First-principles data

compound, space group, system, method, result
TiCuAgF8, P3m1, -, PBEsol+DMFT, largest lasting moment of a d shell in the paramagnet 0.983 μB; largest instantaneous moment of a d shell 0.994 μB; mass enhancement of the quasiparticles 1.000
WCo2Ni2Al5, R3m, -, PBEsol+DMFT, largest lasting moment of a d shell in the paramagnet 0.274 μB; largest instantaneous moment of a d shell 1.352 μB; mass enhancement of the quasiparticles 1.276
Hf3Co4Al, R-3m, on the lattice of Hf3Ru4Al, PBEsol+DMFT, largest lasting moment of a d shell in the paramagnet 0.680 μB; largest instantaneous moment of a d shell 1.542 μB; mass enhancement of the quasiparticles 2.127
Ni5Cu, P-6m2, (0001) in-plane biaxial strain of -1.5%, PBEsol+DMFT, largest lasting moment of a d shell in the paramagnet 0.321 μB; largest instantaneous moment of a d shell 1.037 μB; mass enhancement of the quasiparticles 2.218
MnPd8, I4/mmm, (110) in-plane biaxial strain of -1%, PBEsol+DMFT, largest lasting moment of a d shell in the paramagnet 4.168 μB; largest instantaneous moment of a d shell 4.239 μB
NbMnNi2, I4/mmm, lattice parameters set to MoMnNi2 values, PBEsol+DMFT, largest lasting moment of a d shell in the paramagnet 1.911 μB; largest instantaneous moment of a d shell 2.609 μB
Ti2SiCrC4, P3m1, lattice parameters set to Ti2SiMoC4 values, PBEsol+DMFT, largest lasting moment of a d shell in the paramagnet 1.917 μB; largest instantaneous moment of a d shell 2.519 μB
Ta3WTi2C6, P-3m1, -, PBEsol+DMFT, largest lasting moment of a d shell in the paramagnet 0.052 μB; largest instantaneous moment of a d shell 1.507 μB; mass enhancement of the quasiparticles 1.029
IrCo3, Pm-3m, -, PBEsol+DMFT, largest lasting moment of a d shell in the paramagnet 0.703 μB; largest instantaneous moment of a d shell 1.636 μB; mass enhancement of the quasiparticles 1.996
NaLi2MoO4, P-421m, -, PBEsol+DMFT, largest lasting moment of a d shell in the paramagnet 0.613 μB; largest instantaneous moment of a d shell 1.683 μB; mass enhancement of the quasiparticles 1.649
Ru3Rh2NiAl2, P4/mmm, -, PBEsol+DMFT, largest lasting moment of a d shell in the paramagnet 0.180 μB; largest instantaneous moment of a d shell 1.633 μB; mass enhancement of the quasiparticles 1.225
SrRu2O6, P-31m, -, PBEsol+DMFT, largest lasting moment of a d shell in the paramagnet 0.811 μB; largest instantaneous moment of a d shell 1.865 μB; mass enhancement of the quasiparticles 1.963
NiP, Cmcm, -, PBEsol+DMFT, largest lasting moment of a d shell in the paramagnet 0.031 μB; largest instantaneous moment of a d shell 1.015 μB; mass enhancement of the quasiparticles 1.137
ZrNiSn, Cmcm, -, PBEsol+DMFT, largest lasting moment of a d shell in the paramagnet 0.056 μB; largest instantaneous moment of a d shell 1.040 μB; mass enhancement of the quasiparticles 1.085
Ti6IrCo, I4/mmm, +4.5% shear strain between [110] and [001], PBEsol+DMFT, largest lasting moment of a d shell in the paramagnet 0.507 μB; largest instantaneous moment of a d shell 1.673 μB; mass enhancement of the quasiparticles 1.349
Na2MnI6, Fm-3m, -, PBEsol+DMFT, largest lasting moment of a d shell in the paramagnet 3.748 μB; largest instantaneous moment of a d shell 3.917 μB
SrCuO2, Cmcm, -2% uniaxial strain along [010], PBEsol+DMFT, largest lasting moment of a d shell in the paramagnet 0.924 μB; largest instantaneous moment of a d shell 0.971 μB
Hf2MoSe3Te3, P3m1, -, PBEsol+DMFT, largest lasting moment of a d shell in the paramagnet 0.544 μB; largest instantaneous moment of a d shell 1.985 μB; mass enhancement of the quasiparticles 1.207
MgMnRu4Ga2, P4/mmm, "ordering with P4/mmm symmetry, 100% of pairs unlike", PBEsol+DMFT, largest lasting moment of a d shell in the paramagnet 2.764 μB; largest instantaneous moment of a d shell 3.106 μB
FeCo4In5, P4/mmm, -, PBEsol+DMFT, largest lasting moment of a d shell in the paramagnet 1.778 μB; largest instantaneous moment of a d shell 2.265 μB; mass enhancement of the quasiparticles 2.799
Mg5MnS6, C2/m, -, PBEsol+DMFT, largest lasting moment of a d shell in the paramagnet 4.793 μB; largest instantaneous moment of a d shell 4.814 μB
MnGa2Al6, P-62m, [0001] axis strained uniaxially by -2%, PBEsol+DMFT, largest lasting moment of a d shell in the paramagnet 0.336 μB; largest instantaneous moment of a d shell 1.839 μB; mass enhancement of the quasiparticles 1.132
Hf3TiSe5Te3, P3m1, -, PBEsol+DMFT, largest lasting moment of a d shell in the paramagnet 0.093 μB; largest instantaneous moment of a d shell 1.494 μB; mass enhancement of the quasiparticles 1.084
Co2Ge, P-62m, -, PBEsol+DMFT, largest lasting moment of a d shell in the paramagnet 0.558 μB; largest instantaneous moment of a d shell 1.494 μB; mass enhancement of the quasiparticles 1.902